Computed values

Cr3Si-type V3Pt, +2% biaxial strain in the (001) plane | GGA-PBEsol | DOS within ~0.2 eV of E_F 1.454 states/eV per atom | energy difference ΔE with respect to the unstrained lattice 14.91 meV atom⁻¹ | mean in-plane stress σ_∥ (positive = tensile) 8.770 GPa
LaCdGa2Al4 in P4/mmm, No. 123 | HSE | DOS within ~0.2 eV of E_F 0.253 states/eV per atom
GaPdMn2N in P4/mmm, No. 123 | LDA (VWN) (remark: not the ground state) | DOS within ~0.2 eV of E_F 0.633 states/eV per atom | spin polarization near the Fermi level -28.42 % | highest spin moment of any atom 1.862 Bohr magnetons
BaCa2Sn in Cmcm, +1.6% biaxial strain in the (001) plane, other dimensions held | HSE | DOS within ~0.2 eV of E_F 0.217 states/eV per atom | energy difference ΔE with respect to the unstrained lattice 3.635 meV atom⁻¹ | mean in-plane stress σ_∥ (positive = tensile) 0.860 GPa
NiRu7 in P-6m2, No. 187, -1.5% biaxial strain in the (10-10) plane | GGA-PBEsol | DOS within ~0.2 eV of E_F 1.076 states/eV per atom | energy difference ΔE with respect to the unstrained lattice 12.54 meV atom⁻¹ | mean in-plane stress σ_∥ (positive = tensile) -10.24 GPa
Pd4AuIn in C2/m, No. 12, +0.8% biaxial strain in the (001) plane | GGA-PBEsol | DOS within ~0.2 eV of E_F 0.498 states/eV per atom | energy difference ΔE with respect to the unstrained lattice 1.113 meV atom⁻¹ | mean in-plane stress σ_∥ (positive = tensile) 1.527 GPa
LaAu2SbAs in P4/nmm, No. 129, on the lattice of LaPd2SbAs | TASK (remark: doubtful) | DOS within ~0.2 eV of E_F 0.209 states/eV per atom
RuCu2O5 in I4mm, No. 107 | vdW-DF2 | DOS within ~0.2 eV of E_F 0.307 states/eV per atom
Ru6PtPd in Fm-3m, No. 225 | v2-sregTM | DOS within ~0.2 eV of E_F 1.065 states/eV per atom
MgSn3 in Pm-3m | MVS | DOS within ~0.2 eV of E_F 0.444 states/eV per atom
ordered RbCdP0.5As0.5 in P3m1, No. 156, on the lattice of Rb2Ge2PAs | DFT-LDA | DOS within ~0.2 eV of E_F 0.734 states/eV per atom
Pd2Ge in P4/nmm, No. 129 | HSE | DOS within ~0.2 eV of E_F 0.143 states/eV per atom
Zr2CoGe in P21/m | vdW-DF3-opt2 | DOS within ~0.2 eV of E_F 0.954 states/eV per atom
Sr2AgAuBi2 in P-4m2, No. 115, +2% uniaxial strain along [100], other dimensions held | HSE | DOS within ~0.2 eV of E_F 0.023 states/eV per atom | energy difference ΔE with respect to the unstrained lattice 2.426 meV atom⁻¹ | stress along the uniaxial loading direction (positive for tension) 1.224 GPa
SmInTe2 in R-3m, No. 166 | GGA-PBEsol | DOS within ~0.2 eV of E_F 2.922 states/eV per atom | average Fermi velocity 0.782 10⁵ m/s | spin polarization near the Fermi level 84.05 % | highest spin moment of any atom 5.395 Bohr magnetons
Ba2NbMoO6 in Fm-3m, No. 225, at 10 GPa | DFT-LDA (remark: not the ground state; doubtful: the k-mesh, or the interpolation on it, may be too coarse) | DOS within ~0.2 eV of E_F 0.335 states/eV per atom
Pt3CuGe6 in R-3m, No. 166, +1% uniaxial strain along [0001] | GGA-PBEsol | DOS within ~0.2 eV of E_F 0.340 states/eV per atom | energy difference ΔE with respect to the unstrained lattice 0.867 meV atom⁻¹ | stress along the uniaxial loading direction (positive for tension) 1.623 GPa
Zr2Rh4NiIr in Cmmm, No. 65 | r²SCAN | DOS within ~0.2 eV of E_F 0.775 states/eV per atom
inverse Heusler Fe2CoSi in F-43m, No. 216, +3% biaxial strain in the (001) plane | GAM | DOS within ~0.2 eV of E_F 0.717 states/eV per atom | average Fermi velocity 3.581 10⁵ m/s | spin polarization near the Fermi level -42.35 % | highest spin moment of any atom 2.815 Bohr magnetons | energy difference ΔE with respect to the unstrained lattice 14.87 meV atom⁻¹ | mean in-plane stress σ_∥ (positive = tensile) 7.711 GPa
V2Pt3Zn in P4/mmm, No. 123 | GGA-PBEsol | DOS within ~0.2 eV of E_F 0.590 states/eV per atom
Fe2MnB2 in P4/mbm, No. 127 | DFT-LDA | DOS within ~0.2 eV of E_F 0.923 states/eV per atom | spin polarization near the Fermi level -1.69 % | Hill shear modulus 125.0 GPa | Hill-averaged Young's modulus 328.0 GPa | C11 451.8 GPa | C12 269.5 GPa
MoReS4, two-dimensional crystal, +1.5% biaxial strain in its plane | GGA-PBEsol | DOS within ~0.2 eV of E_F 0.544 states/eV per atom | energy difference ΔE with respect to the unstrained lattice 3.999 meV atom⁻¹ | mean normal membrane stress (tension positive) 1.578 N/m
SrCuO2 in Cmcm, No. 63 | GGA-PBEsol | DOS within ~0.2 eV of E_F 0.731 states/eV per atom | spin polarization near the Fermi level -0.85 % | highest spin moment of any atom 0.086 Bohr magnetons
Ga4NPSb2 in R3m, No. 160 | r²SCAN | DOS within ~0.2 eV of E_F 0.124 states/eV per atom
Pb2HfNbO6 in P4/mmm, No. 123 | DFT-LDA (remark: doubtful) | DOS within ~0.2 eV of E_F 0.406 states/eV per atom
Hf2Ti2IrCu in P4/mmm, No. 123, -3.6% biaxial strain in the (001) plane | WC | DOS within ~0.2 eV of E_F 0.567 states/eV per atom
MoRu8 in I4/mmm, No. 139 | MS-PBEl | DOS within ~0.2 eV of E_F 1.061 states/eV per atom
NiCuAl4 in P3m1, No. 156 | HSE | DOS within ~0.2 eV of E_F 0.241 states/eV per atom
MoRu6 in C2/m, No. 12, -2.4% biaxial strain in the (001) plane, other dimensions held | r²SCAN | DOS within ~0.2 eV of E_F 0.957 states/eV per atom | energy difference ΔE with respect to the unstrained lattice 40.85 meV atom⁻¹ | mean in-plane stress σ_∥ (positive = tensile) -20.57 GPa
LaCuO3 in Pm-3m | vdW-DF3-opt2 | DOS within ~0.2 eV of E_F 0.225 states/eV per atom
WCo4 in I4/m | r2SCAN+SOC | DOS within ~0.2 eV of E_F 0.744 states/eV per atom | highest spin moment of any atom 1.457 Bohr magnetons | maximum absolute m_orb over all atomic sites 0.063 Bohr magnetons
CsRuO3 in R-3m | r²SCAN (remark: doubtful: the average over energy may be far from the value at the Fermi level itself, and can even change the other way) | DOS within ~0.2 eV of E_F 0.474 states/eV per atom